Cd2V2O7 (C2/m) was studied in HSE06, of the electrons alone, at long wavelengths, where its birefringence equals 0.028 and its refractive index equals 1.969.